First-principles data

According to r²SCAN, FeHfO9RuSr3 (#156) (remark: doubtful: the cell and its end members may not have kept one structure) has a formation energy referenced to the P-3m1 phases of Sr3HfFe2O9 and Sr3HfRu2O9 of 35.28 meV per atom.